Simulation summary

At the r2SCAN on HSE06 geometries level, an oxygen–zirconium divacancy in ordered Hf₀.₅Zr₀.₅O₂ (Pc, monoclinic) (polar orthorhombic phase, Hf and Zr in alternate (001) planes, charge -3, spin 1/2, on the O site with 1 Hf and 2 Zr at a mean 2.11 Å, about C1 symmetry, nucleus: Hf with 7 O at 2.04 to 2.25 Å, 6.07 Å from the atom with the most spin) shows an integrated spin magnetization in the atom's Voronoi volume of 0.002 electrons.

According to ωB97M-V/C-PCM//B3LYP-D4, the aqueous cleavage of the Si-N bond of Si(NH2)(OH)2-NHSiH3 (a cluster model of silicon nitride) by HF2⁻ (3 further explicit waters, etchant at 1 mol/L, associative path) (remark: this method missed its lab check) has a Gibbs free energy of the product complex relative to the separated reactants at 25 °C of -40.2 kJ/mol.

At the r²SCAN level, LiNbO₃ (R3c, rhombohedral) (LiNbO3-type structure, in tension along [10-11], other stresses relaxed) shows a stored elastic energy at 1% elongation of 0.5 meV per atom, a stored elastic energy at 2.5% elongation of 3.4 meV per atom, a stored elastic energy at 5% elongation of 12.8 meV per atom, a stored elastic energy at 7.5% elongation of 27.1 meV per atom, a stored elastic energy at 8.1% elongation of 31.2 meV per atom and a stored elastic energy at 8.8% elongation of 35.4 meV per atom.

According to r2SCAN+rVV10, an inhibitor layer of (diethylamino)trimethylsilane (bound by SiMe3(NEt2) + H* → SiC3H9* + C4H11N) on a-HfO₂ with a surface OH coverage of 6.7 per nm² (1.19 nm² cell, 0.8 molecules per nm²) (remark: one patch of a glass that a learned potential made) has an energy of the highest occupied electronic state of the slab with respect to the vacuum level of -5.68 eV and a LUMO energy of the slab relative to the vacuum level of -1.40 eV.

According to r2SCAN + Boltzmann transport with a constant mean free path, Ta₂OsB₂ (P4/mnc, tetragonal) (r2SCAN structure) (remark: not checked against measurements) has an orbital MR (B ⊥ I, Bλ = 100 T nm, three-axis average) of 4.1 %, an orbital MR (B ⊥ I, Bλ = 1000 T nm, three-axis average) of 86 %, an ordinary (orbital) longitudinal magnetoresistance averaged over three axes at a field–mean-free-path product of 100 T nm of 2.2 % and an ordinary (orbital) longitudinal magnetoresistance averaged over three axes at a field–mean-free-path product of 1000 T nm of 33 %.

At the PBEsol on rescaled r2SCAN geometries level, a freestanding 0.68 nm thick membrane with (110) surface orientation, made of MoSi₂ (I4/mmm, tetragonal) (3 atomic layers, with 5.6 H atoms/nm² adsorbed in an ordered layer on the top face) (remark: not checked against measurements) shows an E_ads per H atom (vs. ½ H₂, negative = exothermic, ZPE excluded) of -0.22 eV.

At the r²SCAN level, an O atom (bonded to 1 In and 2 Ga; 3.45 Å from the defect) at interstitial H (charge -1; as a hydroxyl; nearest metals In at 2.5 Å, Zn at 2.5 Å, In at 2.8 Å, Ga at 2.9 Å and In at 3.0 Å) in amorphous InGaZnO4 of low density (4.75 g/cm³) (remark: not checked against measurements; a learned potential made the glass; metals trap two of the electrons, and in HSE06 such forms are almost never as stable as charge +1; without the cell's charged background, about 0.2 eV higher per unit of positive charge; with the core hole its sign may differ) shows an initial-state chemical shift of the O 1s binding energy from its mean in the defect-free film of -0.08 eV and an initial-state oxygen 1s core-electron binding energy minus that of the same atom without the defect of -0.03 eV.

At the RPBE on r2SCAN geometries level, one impact of a neutral 4 eV Xe atom on adsorbate-free Pt(111) (incident at 45° from the normal, on a line that passes 1.59 Å from Pt at the top and 1.69 Å from Pt at the top, slab at 0 K, at the moment of the greatest force on the projectile) (remark: not checked against measurements; one trajectory, not a mean) shows a potential energy change ΔE_pot from the resting slab and far-off projectile of 2.30 eV.

According to DFT-LDA, yttrium-doped wurtzite AlN (33.3% of cation sites) ((0001) film at +3% biaxial strain, one quasi-random Al32Y16N48 cell) (remark: not checked against measurements) has a static k value perpendicular to the c-axis at fixed strain of 11.36 and a static dielectric constant parallel to c at constant strain, ε_∥^S of 15.77.

At the GGA-PBEsol level, Cu substituting for Al at the metastable form of the coincidence interface of Al-terminated θ-CuAl2(001) with Ta-terminated WC-type TaN(0001) (one antisite atom per 1.08 nm², matched at 3:15 surface cells, rotated by 15°, TaN strained by 0.1% and -3.7%) (remark: the same calculation in r2SCAN missed its lab check; an idealized interface, with no sites tried inside the TaN; the clean interface may be only metastable; the conductor would break within itself first; the fracture surfaces are metastable) shows a per-antisite change in the ideal work of separation (Rice–Wang), CuAl₂ fracture surface, negative if embrittling of -0.78 eV.

According to HSE06 on r2SCAN geometries, a Zn atom (bonded to 4 O; 3.31 Å from the defect) at interstitial H (charge -1; as a hydroxyl; nearest metals Ga at 2.4 Å, In at 2.6 Å, In at 2.7 Å, Zn at 3.3 Å and In at 3.6 Å) in amorphous In-Ga-Zn-O (In:Ga:Zn = 3:1:2) (remark: such values missed their lab check; a learned potential made the glass; it may ionize in a larger cell; metals trap two of the electrons, and in HSE06 such forms are almost never as stable as charge +1) has a C_Q(⁶⁷Zn) of -30.9 MHz.

At the r2SCAN+rVV10 level, the reaction Si-O + H2O → Si-OH + H-O of one molecule with one Si-O bond in MgSiO₃ (amorphous) (at one 1.62 Å bond picked as typical, with the attacked Si bonded to 4 O, and the leaving O to 2 Si at an angle of 122° to the bond, before the molecule comes) (remark: a learned potential made the glass) shows a net Bader charge of the silicon atom under attack of 3.22 e and a Bader charge of the leaving oxygen of -1.64 e.

At the LAK on r2SCAN geometries level, a Zn atom (bonded to 4 O; 3.98 Å from the defect) at an O vacancy (charge 0; the missing O was bonded to 1 In, 1 Ga and 2 Zn; nearest metals Ga at 1.5 Å, Zn at 1.5 Å, Zn at 2.3 Å, In at 2.7 Å and Ga at 3.4 Å) in amorphous In-Ga-Zn-O (In:Ga:Zn = 1:3:2) (remark: such values missed their lab check; a learned potential made the glass) shows a C_Q(⁶⁷Zn) of 31.8 MHz.

At the rev-vdW-DF2 level, the reaction CHC* → CH* + C* on Ni/Si-terminated NiSi(010) (axes b < a < c) (remark: not checked against measurements) shows a reaction energy with each species adsorbed separately of -0.16 eV.

At the r2SCAN ΔSCF level, a Ga atom (with a share of the trapped electrons; neighbours O at 1.90, 1.92 and 1.93 Å; nearest metal Ga at 2.45 Å; 1.87 Å from the defect) at an O vacancy (charge 0; the missing O was bonded to 3 Ga; nearest metals Ga at 1.5 Å, Ga at 1.9 Å, Ga at 2.5 Å, Ga at 3.1 Å and Ga at 3.5 Å) in amorphous ternary oxide containing gallium and zinc in a mole ratio of 5 to 1 (remark: not checked against measurements; a learned potential made the glass) shows a XPS chemical shift ΔE_b of the Ga 2p level relative to its mean in the defect-free film of -0.52 eV.

According to HSE06 on r2SCAN geometries, an O atom (bonded to 3 In; 3.98 Å from the defect) at interstitial H (charge +1; as a hydroxyl; nearest metals Ga at 2.5 Å, Ga at 2.6 Å, Ga at 2.6 Å, In at 2.8 Å and In at 2.9 Å) in amorphous In-Ga oxide (In:Ga = 2:1) (remark: such values missed their lab check; a learned potential made the glass) has a ¹⁷O quadrupolar coupling constant C_Q of 4.19 MHz.

According to r²SCAN, the Si knock-on in ordered Si₀.₅Ge₀.₅ (F4̄3m, cubic) (bonded to 4 Ge, 144-atom cell at 0 K, kicked along [-1 -0.72 0.65], 11° from pointing at a bonded neighbour, on a line that passes 0.5 Å from the Ge atom 2.4 Å ahead, one trajectory after a recoil of 20.6 eV) (remark: not checked against measurements) has an excess energy of the relaxed damaged cell over the undamaged cell of 6.91 eV.

According to r2SCAN+rVV10//rev-vdW-DF2, HCN/Co(0001) (remark: the same calculation in rev-vdW-DF2 missed its lab check on binding energies) has an adsorption free energy in the harmonic approximation at 200 °C and 10 Pa of -0.85 eV, an adsorption free energy in the harmonic approximation at 300 °C and 10 Pa of -0.60 eV and an adsorption free energy in the harmonic approximation at 400 °C and 10 Pa of -0.35 eV.

According to HSE06 ΔSCF on r2SCAN+rVV10 geometries, a C atom (bonded to 3 H and C; C-C 1.51 Å; one of 2 alike) of gaseous bis(N,N'-diisopropylacetamidinato)magnesium (Mg(iPr-amd)2) (isolated molecule) (remark: its lab check passed, but lacked some of these elements) has a C 1s binding energy (referenced to the vacuum level, calibrated to one measured line) of 290.50 eV and a C 1s binding energy shift relative to C bonded to 4 H in gas-phase CH₄ of -0.34 eV.

At the scalar-relativistic PBE0 level, a free pair of neutral sodium and lutetium atoms (lowest electronic state found, relative to the separate atoms) (remark: not checked against measurements) shows an interatomic potential energy U(r) at r = 0.25 Å of 7469.9 eV, an interatomic potential energy U(r) at r = 0.3 Å of 4794.9 eV, an interatomic potential energy U(r) at r = 0.35 Å of 3170.3 eV, an interatomic potential energy U(r) at r = 0.4 Å of 2182.3 eV, an interatomic potential energy U(r) at r = 0.45 Å of 1553.8 eV and an interatomic potential energy U(r) at r = 0.5 Å of 1130.5 eV.

According to B3LYP-D4/C-PCM with no outer waters, [RuO(H₂O)₅]2+ in water (octahedral, triplet) has a d(O–H) of the most positively charged hydrogen of 0.975 angstrom, a zero-point energy (ZPE) of 345.3 kJ/mol and a co-ordination number of the ruthenium centre of 6.

According to r2SCAN+rVV10, the reaction Si-Si + HCl → Si-Cl + H-Si of one molecule with one Si-Si bond in hydrogenated amorphous silicon carbide (SiC:H) with 42% H (modelled as Si40C44H60) (at one 2.4 Å bond picked as typical, with the attacked Si bonded to 1 H, 1 C and 2 Si, and the leaving Si to 3 C and 1 Si at angles of 89°, 111° and 119° to the bond, in the product) (remark: the glass is a bond-switching model) has a net Bader charge of the silicon atom under attack of 1.63 e, a Bader charge of the leaving silicon of 2.74 e, a partial charge (Bader) on the molecule's Cl of -0.77 e and a net atomic charge of the transferred H from Bader analysis of -0.68 e.

According to scalar-relativistic r2SCAN, a free pair of neutral arsenic and barium atoms (lowest electronic state found, spin-unrestricted) has a number of spin-up minus spin-down electrons with the atoms 0.3 Å apart of 1, a number of spin-up minus spin-down electrons with the atoms 0.35 Å apart of 1, a number of spin-up minus spin-down electrons with the atoms 0.4 Å apart of 1, a number of spin-up minus spin-down electrons with the atoms 0.45 Å apart of 1, a number of spin-up minus spin-down electrons with the atoms 0.5 Å apart of 3 and a number of spin-up minus spin-down electrons with the atoms 0.6 Å apart of 5.

According to RPBE//rev-vdW-DF2, CH₂CCHCCH₂* dissociation to CH₂CCHCCH* + H* on the NiAl(110) surface exposing both Al and Ni has an activation barrier relative to the adsorbed reactant of 1.19 eV.

At the r2SCAN on HSE06 geometries level, a vacancy of Hf next to interstitial H in HfSiO4 (I41/amd) (charge 0, spin 1/2, about C1 symmetry, nucleus: Hf with 8 O at 2.11 to 2.26 Å, 4.59 Å from the atom with the most spin) (remark: this charge is never the stable one) shows an integrated spin magnetization in the atom's Voronoi volume of -0.001 electrons.

According to LAK on r2SCAN geometries, 4H-SiC (P63mc) with Sb on 6.25% of the C sites (3.0×10²¹ cm⁻³) (periodic array of neutral dopants, site beside 4 Si (hexagonal), at the undoped r2SCAN lattice, site symmetry 3m, no spin-orbit coupling) (remark: not checked against measurements; another form is close in energy, and other methods may prefer it; one dopant per cell can't show mixed charge states) has a no. of free carriers per dopant (host conduction or valence band) of 0.00.

According to rev-vdW-DF2, the H-transfer step from adsorbed CH₃NH₂ to the Mo(111) surface, CH₃NH₂* → CH₂NH₂* + H* has a stretched C-H bond length in the TS geometry (bond breaking) of 1.50 angstrom, a ν‡ (magnitude of the imaginary frequency, fixed slab) of 871 cm⁻¹, a net QTAIM charge on the adsorbate in the transition state of -0.17 e and a zero-point energy contribution to the forward activation barrier of -0.18 eV.

According to ωB97M-V/SMD//B3LYP-D4, Si-Sn bond oxidation in SiGeSn (modeled as a SiF₃-SnH₃ cluster) by peracetic acid (PAA) in aqueous solution (3 further explicit waters, etchant at 1 mol/L, multistep oxidation) (remark: this method missed its lab check) has a maximum Gibbs energy rise from the reactants or any minimum to a later transition state at 25 °C of 41.0 kJ/mol, a lg(k/s⁻¹) per bond from Eyring theory at 25 °C and c(etchant) = 1 mol/L of 5.6 and a log_10 of the per-bond second-order Eyring rate constant (M⁻¹ s⁻¹) at 25 °C in the dilute limit of 5.6.

According to RPBE//rev-vdW-DF2, the Langmuir–Hinshelwood step Al(N(CH₃)₂)3* + Ta(CH₃)₃Cl₂* → Al(N(CH₃)₂)3Cl* + Ta(CH₃)₃Cl* on the Al-terminated Al₃Ta(110) slab (remark: this method puts whole depositions too far uphill; an adsorbed state has a lower form, perhaps behind a barrier) has a reaction energy with each species adsorbed separately of -0.52 eV.

According to one-shot HSE06 on r2SCAN+rVV10 orbitals and geometries, a free-standing (210) film of 8 cation layers cut from antipolar orthorhombic (Pbca) ZrO2 (indexed on a 10.1 × 5.3 × 5.1 Å cell, bare) (remark: not checked against measurements; the k-mesh can miss a band edge) has an IP (average of both sides) of 6.65 eV, an electron affinity E_vac − E_C (avg. of both sides) of 1.47 eV and a computed VBM–CBM gap (counting any surface states) of 5.18 eV.

According to r²SCAN, β-Ga2O3 (C2/m) with Si on 1.67% of the Ga sites (6.3×10²⁰ cm⁻³) (periodic array of neutral dopants, site beside 4 O, at the undoped r2SCAN lattice, site symmetry m) (remark: not checked against measurements) has an average Si nearest-neighbor distance of 1.652 angstrom, a shortest bond length around Si of 1.645 angstrom, a maximum nearest-neighbour distance of Si of 1.659 angstrom, a magnitude of the Si off-centring from the lattice site of 0.01 angstrom and an average bond length of the replaced host atom before doping of 1.847 angstrom.

At the r²SCAN level, the complex formed by zinc incorporated on the aluminum sublattice and hydrogen at an interstitial site in wurtzite AlN (P6₃mc, hexagonal) (charge 0, atom: N with 3 Al at 1.85 to 1.88 Å and 1 Zn at 1.94 Å, 1.9 Å from the defect) shows a QTAIM atomic charge of N in the ground state of -2.21 e and a change in N Bader charge relative to the perfect crystal of 0.20 e.